First-principles data

We ran HSE06 on r²SCAN geometries on an O atom (bonded to 1 In, 1 Ga and 2 Zn; 3.20 Å from the defect) at interstitial H (charge -1; as H on metal; nearest metals Zn at 1.6 Å, Zn at 1.7 Å, Zn at 2.9 Å, Ga at 3.2 Å and In at 3.5 Å) in In-Ga-Zn oxide (amorphous, 1:1:4 metal atomic ratio) (remark: such values missed their lab check; a learned potential made the glass; usually not the lowest form at this charge; includes a lasting rearrangement of the glass) and found that its ¹⁷O quadrupolar coupling constant C_Q is -2.21 MHz.
We ran r²SCAN on an O atom (bonded to 3 In; to 3 In and 1 Zn without the defect; 2.61 Å from the defect) at an O vacancy (charge +2; the missing O was bonded to 2 In and 1 Ga; nearest metals In at 2.5 Å, Ga at 3.0 Å, In at 3.0 Å, Zn at 3.1 Å and In at 3.3 Å) in low-density non-crystalline InGaZnO$_4$ (mass density 5.53 g/cm³) (remark: such values missed their lab check; a learned potential made the glass) and found that its ¹⁷O quadrupolar coupling constant C_Q is 6.52 MHz and its η$_Q$ is 0.30.
When an O atom (bonded to 2 In and 2 Zn; 3.54 Å from the defect) at an O vacancy holding one H (charge -1; as H on metal; the missing O was bonded to 2 In, 1 Ga and 1 Zn; nearest metals In at 1.8 Å, In at 1.9 Å, In at 2.7 Å, In at 3.3 Å and Ga at 3.6 Å) in amorphous In-Ga-Zn oxide (In:Ga:Zn = 5:1:3) is calculated with LAK on r²SCAN geometries (remark: such values missed their lab check; a learned potential made the glass; it may ionize in a larger cell; metals trap two of the electrons, and in HSE06 such forms are almost never as stable as charge +1), the ¹⁷O quadrupolar coupling constant C_Q is -2.12 MHz.
We ran HSE06 on r²SCAN geometries on an O atom (bonded to 3 Zn; 2.99 Å from the defect) at interstitial H (charge +1; as a hydroxyl; nearest metals Zn at 2.2 Å, Zn at 2.4 Å, Zn at 2.4 Å, Ga at 2.6 Å and Zn at 2.8 Å) in In-Ga-Zn oxide (amorphous, 1:3:6 metal atomic ratio) (remark: such values missed their lab check; a learned potential made the glass; includes a lasting rearrangement of the glass; the sign means little, as η is near 1) and found that its ¹⁷O quadrupolar coupling constant C_Q is 2.99 MHz.
We ran LAK on r²SCAN geometries on an O atom (bonded to 2 Ga and 1 Zn at 1.83 to 1.95 Å) in In-Ga-Zn oxide (amorphous, 2:1:2 metal atomic ratio) (pristine, quenched model 4) (remark: such values missed their lab check; a learned potential made the glass) and found that its ¹⁷O quadrupolar coupling constant C_Q is -4.22 MHz.
When an O atom (bonded to 3 In; 3.37 Å from the defect) at an O vacancy holding two H (charge +2; as one H on metal and a hydroxyl; the missing O was bonded to 4 In; nearest metals In at 2.0 Å, In at 2.3 Å, In at 2.4 Å, In at 3.0 Å and In at 3.7 Å) in amorphous-phase In$_2$O$_3$ is calculated with r²SCAN (remark: such values missed their lab check; a learned potential made the glass), the ¹⁷O quadrupolar coupling constant C_Q is 3.19 MHz and the η$_Q$ is 0.70.
When an O atom (neighbours Ga at 1.89 Å (which has 5 O), Zn at 1.97 Å (4 O), In at 2.02 Å (4 O); 3.06 Å from the defect) at an O vacancy holding two H (charge 0; as two H on metals; the missing O was bonded to 2 In, 1 Ga and 1 Zn; nearest metals In at 1.6 Å, Ga at 1.8 Å, Zn at 2.7 Å, In at 3.3 Å and Ga at 3.8 Å) in In-Ga-Zn oxide (amorphous, 1:3:2 metal atomic ratio) is calculated with r²SCAN (remark: such values missed their lab check; a learned potential made the glass; the structure isn't a minimum in HSE06; includes a lasting rearrangement of the glass), the ¹⁷O quadrupolar coupling constant C_Q is 4.74 MHz and the η$_Q$ is 0.29.
We ran r²SCAN on an O atom (bonded to 1 In and 2 Ga; 2.80 Å from the defect) at an O vacancy holding one H (charge +1; as H on metal; the missing O was bonded to 1 In and 2 Ga; nearest metals Ga at 1.7 Å, In at 2.2 Å, Ga at 2.4 Å, Ga at 2.7 Å and Ga at 3.5 Å) in amorphous InGaO_x (In/Ga = 3/1) (remark: such values missed their lab check; a learned potential made the glass) and found that its ¹⁷O quadrupolar coupling constant C_Q is 5.14 MHz and its η$_Q$ is 0.37.
When an O atom (bonded to 3 In; 3.16 Å from the defect) at interstitial H (charge -1; as a hydroxyl; nearest metals In at 2.5 Å, In at 2.7 Å, Zn at 2.8 Å, Zn at 2.8 Å and In at 2.9 Å) in In-Ga-Zn oxide (amorphous, 2:1:1 metal atomic ratio) is calculated with HSE06 on r²SCAN geometries (remark: such values missed their lab check; a learned potential made the glass; the structure isn't a minimum in HSE06; metals trap two of the electrons, and in HSE06 such forms are almost never as stable as charge +1; includes a lasting rearrangement of the glass), the ¹⁷O quadrupolar coupling constant C_Q is 4.36 MHz.
When an O atom (bonded to 3 In; 3.23 Å from the defect) at an O vacancy holding two H (charge 0; as two H on metals; the missing O was bonded to 2 In and 1 Zn; nearest metals Zn at 1.9 Å, In at 2.0 Å, In at 2.1 Å, In at 3.1 Å and In at 3.4 Å) in amorphous InZnO_x (In/Zn = 1/1) is calculated with r²SCAN (remark: such values missed their lab check; a learned potential made the glass; includes a lasting rearrangement of the glass), the ¹⁷O quadrupolar coupling constant C_Q is 5.45 MHz and the η$_Q$ is 0.39.
When an O atom (bonded to 2 In and 2 Zn; 3.97 Å from the defect) at interstitial H (charge -1; as H on metal; nearest metals Zn at 1.7 Å, In at 2.0 Å, Ga at 2.5 Å, Zn at 3.0 Å and In at 3.1 Å) in In-Ga-Zn oxide (amorphous, 4:2:3 metal atomic ratio) is calculated with LAK on r²SCAN geometries (remark: such values missed their lab check; a learned potential made the glass; usually not the lowest form at this charge; includes a lasting rearrangement of the glass), the ¹⁷O quadrupolar coupling constant C_Q is 2.24 MHz.
We ran LAK on r²SCAN geometries on an O atom (bonded to 3 In and 1 Zn; 2.97 Å from the defect) at an O vacancy (charge 0; the missing O was bonded to 4 In; nearest metals In at 2.0 Å, In at 2.1 Å, In at 2.3 Å, In at 2.4 Å and In at 3.5 Å) in amorphous In-Zn oxide (In:Zn = 5:1) (remark: such values missed their lab check; a learned potential made the glass; it may ionize in a larger cell) and found that its ¹⁷O quadrupolar coupling constant C_Q is -2.49 MHz.
We ran r²SCAN on an O atom (bonded to 2 In and 1 Ga; 3.83 Å from the defect) at interstitial H (charge +1; as a hydroxyl; nearest metals In at 2.7 Å, In at 2.7 Å, In at 2.9 Å, Ga at 2.9 Å and In at 3.0 Å) in amorphous In-Ga oxide (In:Ga = 1:1) (remark: such values missed their lab check; a learned potential made the glass) and found that its ¹⁷O quadrupolar coupling constant C_Q is 3.88 MHz and its η$_Q$ is 0.70.
When an O atom (bonded to 3 In and 1 Ga; 3.65 Å from the defect) at an O vacancy holding one H (charge -1; as H on metal; the missing O was bonded to 4 In; nearest metals Ga at 1.7 Å, In at 1.7 Å, In at 1.8 Å, In at 3.2 Å and Zn at 3.6 Å) in In-Ga-Zn oxide (amorphous, 4:1:1 metal atomic ratio) is calculated with LAK on r²SCAN geometries (remark: such values missed their lab check; a learned potential made the glass; it may ionize in a larger cell; metals trap two of the electrons, and in HSE06 such forms are almost never as stable as charge +1), the ¹⁷O quadrupolar coupling constant C_Q is 2.37 MHz.
When an O atom (bonded to 2 In, 1 Ga and 1 Zn at 1.86 to 2.34 Å) in In-Ga-Zn oxide (amorphous, 5:1:6 metal atomic ratio) (pristine, quenched model 4) is calculated with r²SCAN (remark: such values missed their lab check; a learned potential made the glass), the ¹⁷O quadrupolar coupling constant C_Q is -3.07 MHz and the η$_Q$ is 0.83.
We ran LAK on r²SCAN geometries on an O atom (neighbours Ga at 1.82 Å (which has 4 O), Ga at 1.89 Å (4 O), Ga at 2.11 Å (5 O); 2.31 Å from the defect) at an O vacancy (charge +2; the missing O was bonded to 4 Ga; nearest metals Ga at 2.1 Å, Ga at 2.2 Å, Ga at 2.3 Å, Ga at 2.4 Å and Ga at 3.3 Å) in amorphous-phase Ga$_2$O$_3$ (remark: such values missed their lab check; a learned potential made the glass) and found that its ¹⁷O quadrupolar coupling constant C_Q is 5.98 MHz and its η$_Q$ is 0.24.
We ran HSE06 on r²SCAN geometries on an O atom (bonded to 3 In; 3.48 Å from the defect) at interstitial H (charge -1; as a hydroxyl; nearest metals Zn at 2.3 Å, In at 2.5 Å, Ga at 2.6 Å, In at 2.8 Å and In at 3.4 Å) in In-Ga-Zn oxide (amorphous, 3:2:1 metal atomic ratio) (remark: such values missed their lab check; a learned potential made the glass; it may ionize in a larger cell; metals trap two of the electrons, and in HSE06 such forms are almost never as stable as charge +1) and found that its ¹⁷O quadrupolar coupling constant C_Q is 5.32 MHz.
We ran r²SCAN on an O atom (bonded to 3 Ga and 1 Zn; to 2 Ga and 1 Zn without the defect; 3.06 Å from the defect) at an O vacancy holding one H (charge -1; as H on metal; the missing O was bonded to 2 Ga and 2 Zn; nearest metals Ga at 1.1 Å, Ga at 1.7 Å, Zn at 2.5 Å, Ga at 3.2 Å and Zn at 3.4 Å) in amorphous Ga-Zn oxide (Ga:Zn = 2:1) (remark: such values missed their lab check; a learned potential made the glass; metals trap two of the electrons, and in HSE06 such forms are almost never as stable as charge +1; includes a lasting rearrangement of the glass) and found that its ¹⁷O quadrupolar coupling constant C_Q is -2.50 MHz and its η$_Q$ is 0.64.
When an O atom (bonded to 1 In and 2 Ga at 1.82 to 2.14 Å) in In-Ga-Zn oxide (amorphous, 1:4:1 metal atomic ratio) (pristine, quenched model 1) is calculated with r²SCAN (remark: such values missed their lab check; a learned potential made the glass), the ¹⁷O quadrupolar coupling constant C_Q is 5.58 MHz and the η$_Q$ is 0.47.
We ran LAK on r²SCAN geometries on an O atom (bonded to 4 Zn; 3.53 Å from the defect) at an O vacancy (charge 0; the missing O was bonded to 1 Ga and 2 Zn; nearest metals Ga at 1.5 Å, Zn at 1.6 Å, Zn at 2.0 Å, Ga at 3.1 Å and Zn at 3.6 Å) in amorphous GaZnO_x (Ga/Zn = 1/2) (remark: such values missed their lab check; a learned potential made the glass) and found that its ¹⁷O quadrupolar coupling constant C_Q is 4.31 MHz.